DFT results

1. tetragonal barium magnesium rhodium antimonide (Ba2MgRh4Sb3) [P-4m2]: r2SCAN 5d-projected local density of states at the Fermi level per eV per barium atom 0.62, 4d-projected local density of states at the Fermi level per eV per rhodium atom 0.79, 5s-projected local density of states at the Fermi level per eV per antimony atom 0.040, 5p-projected local density of states at the Fermi level per eV per antimony atom 0.62